Calculated properties

Cu(hfac)2/SiH(CH3)3 thermal ALD of Cu on Cu(111), doses: 10 Pa for 2 s then 100 Pa for 10 s, with 5 s purges, hfac: hexafluoroacetylacetonate | a mean-field microkinetic model on rev-vdW-DF2 (worse than guessing on published processes) (remark: this model missed its lab check; the precursor already loosens a ligand as it lands; the model has no sink for the precursor's carbon, so any that stays limits growth; no growth of Cu, with solid C favoured; that may be false, as this functional puts deposition too far uphill; not yet steady) | net Cu growth per cycle (200 °C): 0.11 atoms/nm²